Calculated properties

- a-HfO2 surface covered with fluorine at 6.7 atoms/nm², reaction [C2H6N]* + MoO2Cl2 → Cl* + [C2H6N]MoO2Cl at a full inhibitor layer of (dimethylamino)trimethylsilane (bound by SiMe3(NMe2) + F* → C2H6N* + SiC3H9F; 2.5 per nm²), 1.19 nm² slab cell, gas phase at 10 Pa: transition-state theory on r2SCAN+rVV10 (remark: not checked against measurements; from a constrained structure, not a true saddle; one patch of a glass that a learned potential made; the slab has a lower form; with estimated vibrations) activation energy for reaction out of the adsorbed state from the Arrhenius equation at 400 °C 1.32 eV, log10(ν / s⁻¹) of the reaction out of the adsorbed state at 400 °C 13.2, log10 of the surface reaction rate constant relative to the adsorbed state, k in s⁻¹, T = 400 °C 3.3, log10 of the back-reaction rate constant in s⁻¹ at 400 °C 11.2, base-10 logarithm of the reactive sticking coefficient, 400 °C -5.0
- amorphous WO3 with 4.1 OH per nm² (a model of tungsten's native oxide), reaction O-H* + Ru(PhEt)(Et-chd) → O-Ru(PhEt)(Et-chd·H)* (Ru(PhEt)(Et-chd) = (1-ethyl-1,4-cyclohexadiene)(ethylbenzene)ruthenium), 1.46 nm² cell, gas at 10 Pa: transition-state theory on rev-vdW-DF2//r2SCAN+rVV10 (remark: this method missed its lab check on sticking probabilities; a higher saddle may lie on the way; a lower path may exist; an electron probably moves on adsorption; an upper limit; crowded by its periodic images; one patch of a glass that a learned potential made; the adsorbed molecule is an ion; with estimated vibrations) log10 of the surface reaction rate constant relative to the adsorbed state, k in s⁻¹, T = 250 °C 0.2
- bare Cu(111), reaction AlHMe2 → AlMe2* + H* (AlHMe2 = hydridodimethylaluminium) at a full inhibitor layer of aniline (bound by aniline → C6H6N* + ½ H2; 5.4 per nm²), 1.48 nm² cell, gas at 10 Pa: transition-state theory on optB88-vdW//r2SCAN+rVV10 (remark: not checked against measurements; a lower path may exist; an inhibitor lifts off the surface, over an unknown barrier; from a constrained structure, not a true saddle; includes a rearrangement of the surface; the inhibitors move aside, over an unknown barrier; the top may be a constrained point on the way into the layer; with estimated vibrations) activation energy for reaction out of the adsorbed state from the Arrhenius equation at 250 °C 0.55 eV, log10 of the surface reaction rate constant relative to the adsorbed state, k in s⁻¹, T = 250 °C 7.7, base-10 logarithm of the reactive sticking coefficient, 250 °C -4.7
- disordered RuO2 layer on Ru(0001), with 3.8 OH per nm² (a model of ruthenium's native oxide), reaction O-H* + Ru(tmm)(CO)3 → O-Ru(CO)3(tmm·H)* (Ru(tmm)(CO)3 = tricarbonyl(trimethylenemethane)ruthenium) at a full inhibitor layer of acetylacetone (enol) (bound by Hacac + OH* → C5H7O2* + H2O; 2.5 per nm²), 1.57 nm² cell: r2SCAN+rVV10 (remark: one patch of a glass that a learned potential made) transition-state H–C distance (reacting atoms) 1.40 Å, transition-state Ru–O distance (reacting atoms) 2.26 Å, transition-state O–H distance (reacting atoms) 1.29 Å, transition-state Ru–C distance (reacting atoms) 2.46 Å
- clean TiN(100) surface, reaction Mo(CO)6 → Mo(CO)5* + CO* at a full inhibitor layer of iodoethane (bound by EtI → C2H5* + I*; 1.7 per nm²), less one molecule per cell,, 1.78 nm² slab cell, gas phase at 10 Pa: transition-state theory on r2SCAN+rVV10 (remark: not checked against measurements; from a constrained structure, not a true saddle; its electronic state is in doubt; with estimated vibrations) activation energy for reaction out of the adsorbed state from the Arrhenius equation at 250 °C 0.67 eV, log10(ν / s⁻¹) of the reaction out of the adsorbed state at 250 °C 13.1, log10 of the surface reaction rate constant relative to the adsorbed state, k in s⁻¹, T = 250 °C 6.7, log10 of the back-reaction rate constant in s⁻¹ at 250 °C 9.5, log₁₀ of the forward reaction rate per surface site (s⁻¹) at 250 °C, back reaction ignored 4.1
- amorphous SiO2 with 4.1 OH per nm², reaction O-[C3H9Si]* + Cu(dmap)2 → O-Cu(dmap)* + [C3H9Si]dmap (Cu(dmap)2 = bis(1-dimethylamino-2-propoxo)copper) at a full inhibitor layer of (dimethylamino)trimethylsilane (bound by SiMe3(NMe2) + H* → SiC3H9* + C2H7N; 2.8 per nm²), less one molecule per cell,, 1.45 nm² cell, gas at 10 Pa: transition-state theory on ωB97M-V//r2SCAN+rVV10 (remark: not checked against measurements; an unconfirmed saddle; one patch of a glass that a learned potential made; the slab has a lower form; with estimated vibrations) log10 of the surface reaction rate constant relative to the adsorbed state, k in s⁻¹, T = 250 °C -6.6
- a-Al2O3 surface covered with fluorine at 7.2 atoms/nm², tricarbonyl(trimethylenemethane)ruthenium adsorbed on a full inhibitor layer of (dimethylamino)trimethylsilane (bound by SiMe3(NMe2) → SiMe3(NMe2)*; 0.9 per nm²), 1.11 nm² slab cell, gas phase at 10 Pa: transition-state theory on rev-vdW-DF2//r2SCAN+rVV10 (remark: not checked against measurements; one patch of a glass that a learned potential made; the slab has a lower form; with estimated vibrations) log10 θ_mol,eq (fractional, non-reactive) at 250 °C -7.4
- AlN(0001), with NH2 on three in four of the top Al atoms and NH3 on the rest, carrying the product of Mo(cht)(CO)3 → Mo(cht)(CO)2* + CO, H2 adsorbed, 1.00 nm² cell, gas at 10 Pa: transition-state theory on ωB97M-V//r2SCAN+rVV10 (remark: not checked against measurements; the polar slab has an unscreened field) log10 θ_mol,eq (fractional, non-reactive) at 250 °C -7.1
- clean tungsten (110) surface, AlCl3 adsorbed on a full inhibitor layer of butanethiol (bound by BuSH → C4H9S* + ½ H2; 6.1 per nm²), less one molecule per cell,, 1.48 nm² periodic slab model: r2SCAN+rVV10 (remark: not checked against measurements; it binds more strongly between the inhibitors; the reference layer relaxed to a lower form) energy change on adsorption of the intact molecule (negative if bound) -0.53 eV
- bare Ru(0001), reaction Cu(hfac)2 → C10HCuF12O4* + H* (by C-H scission; Cu(hfac)2 = bis(hexafluoroacetylacetonato)copper) at a full inhibitor layer of (dimethylamino)trimethylsilane (bound by SiMe3(NMe2) → SiC5H14N* + ½ H2; 1.9 per nm²), 1.57 nm² cell, gas at 10 Pa: transition-state theory on optB88-vdW//r2SCAN+rVV10 (remark: not checked against measurements; an unconfirmed saddle; assumes that the H is carried off; the adsorbed precursor is ionized, so this holds only at about one per cell; the inhibitors move aside, over an unknown barrier; with estimated vibrations) log10(r_net / s⁻¹) per site at 150 °C, competing reactions neglected 1.4, log10(r_net / s⁻¹) per site at 250 °C, competing reactions neglected 2.7, log10(r_net / s⁻¹) per site at 350 °C, competing reactions neglected 1.8
- hydroxylated monoclinic ZrO2(-111), with 4.5 bridging OH per nm², carrying the product of O-H* + RuCpEt(CO)2 → O-RuEt(CO)2* + CpH, reaction RuEt(CO)2* + H2 → RuH(CO)2* + C2H6, 1.33 nm² slab cell, gas phase at 10 Pa: transition-state theory on HSE06-D3(BJ)//r2SCAN+rVV10 (remark: not checked against measurements; a higher saddle may lie on the way; the reference surface relaxed to a lower form) activation energy for reaction out of the adsorbed state from the Arrhenius equation at 250 °C 0.54 eV, log10 of the surface reaction rate constant relative to the adsorbed state, k in s⁻¹, T = 250 °C 4.5, log10 of the back-reaction rate constant in s⁻¹ at 250 °C -1.3, base-10 logarithm of the reactive sticking coefficient, 250 °C -8.0
- non-crystalline Si3N4 with 4.3 surface NH2 and 4.3 surface NH per square nanometer, reaction [C6H5O]* + HfCl4 → Cl* + [C6H5O]HfCl3 at a full inhibitor layer of phenol (bound by phenol → C6H5O* + H*; 1.7 per nm²), less one molecule per cell,, 1.16 nm² slab cell, gas phase at 10 Pa: transition-state theory on HSE06-D3(BJ)//r2SCAN+rVV10 (remark: not checked against measurements; an unconfirmed saddle; its edge-sharing tetrahedra may be unusually reactive; one patch of a glass that a learned potential made; the slab has a lower form; with estimated vibrations) log10(r_net / s⁻¹) per site at 150 °C, competing reactions neglected -15.4, log10(r_net / s⁻¹) per site at 250 °C, competing reactions neglected -10.0, log10(r_net / s⁻¹) per site at 350 °C, competing reactions neglected -6.3